DFT results

Within LDA (VWN), CaZn2P2 (space group P-3m1) (-3% uniaxial strain along [0001]) is found to have a hole effective mass (harmonic mean over directions) of 0.231 mₑ.
zinc-blende Si₀.₅Ge₀.₅ was studied in GFN1-xTB (tight binding), where its hole effective mass (harmonic mean over directions) equals 0.207 mₑ.
wurtzite beryllium oxide was studied in DFT (r2SCAN), where its hole effective mass (harmonic mean over directions) equals 1.045 mₑ.
Within DFT-PBEsol, B1 calcium oxide (uniaxial [111] strain of +1.6%) is found to have a hole effective mass (harmonic mean over directions) of 0.824 mₑ, a strain energy of 1.921 meV atom⁻¹ and a tension-positive uniaxial stress of 3.071 GPa.
Within DFT (r2SCAN), tetragonal Cd1 Pb1 Se2 (space group P-4m2) is found to have a hole effective mass (harmonic mean over directions) of 0.670 mₑ.
Within DFT-PBEsol, MgHgS2 (space group P-4m2) is found to have a hole effective mass (harmonic mean over directions) of 0.336 mₑ, an arithmetic mean of the Voigt and Reuss shear moduli of 16.44 GPa, an aggregate Young's modulus Y (VRH) of 45.08 GPa, an elastic constant C11 of 89.48 GPa and an elastic constant C12 of 38.75 GPa.
Within DFT (r2SCAN), BeTe (space group F-43m) is found to have a hole effective mass (harmonic mean over directions) of 0.286 mₑ.
rhombohedral C2 Hf1 Si1 (space group R3m) ((0001) plane strained biaxially by -1.2%) was studied in DFT-PBE (remark: doubtful), where its hole effective mass (harmonic mean over directions) equals 1.200 mₑ.
MgHg2S3 (space group I-4m2) was studied in DFT-PBEsol, where its hole effective mass (harmonic mean over directions) equals 0.196 mₑ, its arithmetic mean of the Voigt and Reuss shear moduli equals 16.34 GPa, its aggregate Young's modulus Y (VRH) equals 44.87 GPa, its elastic constant C11 equals 89.04 GPa and its elastic constant C12 equals 38.68 GPa.
Within DFT-PBE, trigonal Al1 In2 N3 (space group P-3m1) (remark: doubtful) is found to have a hole effective mass (harmonic mean over directions) of 0.683 mₑ.
cubic mercuric fluoride (HgF₂) (space group Fm-3m) was studied in optB88-vdW, where its hole effective mass (harmonic mean over directions) equals 2.695 mₑ.
Within mBJ+SOC, tetragonal K1 Li1 Te1 (space group P4/nmm) (external pressure of 4 GPa) (remark: doubtful) is found to have a hole effective mass (harmonic mean over directions) of 0.821 mₑ.
Within SCAN, 3C-silicon carbide (space group F-43m) ((110) plane strained biaxially by +2%) is found to have a hole effective mass (harmonic mean over directions) of 0.476 mₑ, a strain energy of 13.81 meV atom⁻¹ and an average of the two in-plane principal stresses (tension taken as positive) of 11.07 GPa. Measurements on unstrained SiC (3C, F-43m) find a hole mass of 0.45 m_e.
Within DFT (r2SCAN), zincite (zinc oxide) ((0001) plane strained biaxially by +1.5%) is found to have a hole effective mass (harmonic mean over directions) of 0.559 mₑ, a strain energy of 3.683 meV atom⁻¹ and an average of the two in-plane principal stresses (tension taken as positive) of 3.322 GPa. Experimentally, unstrained ZnO (wurtzite, P63mc) has a hole mass of 0.59 m_e (single value).
Within DFT-PBEsol, β-cristobalite SiO2 (space group I-42d) (at 4 GPa) (remark: doubtful) is found to have a hole effective mass (harmonic mean over directions) of 5.129 mₑ.
Within DFT (LDA), cubic B3 In1 N4 (space group P-43m) (remark: doubtful) is found to have a hole effective mass (harmonic mean over directions) of 1.074 mₑ.